Computed values

With r2SCAN meta-GGA, we obtain for Sc3Pb (P63/mmc) a lowest optical phonon at the zone centre (negative if imaginary) of 76.42 cm⁻¹. With GFN1-xTB (tight binding), we obtain for cubic boron arsenide (F-43m) (-2% uniaxial strain along [001]) an energy relative to the unstrained cell of 4.018 meV/atom and a uniaxial stress, positive in tension of -4.878 GPa. With r2SCAN+D4, we obtain for MgH2CdO2Cl2 (P3m1) an electron effective mass of 0.41 electron masses. With HSE06 hybrid DFT, we obtain for BaNbNiAs2 (I-4m2) a density of states within about 0.2 eV of the Fermi level of 0.543 states/eV per atom.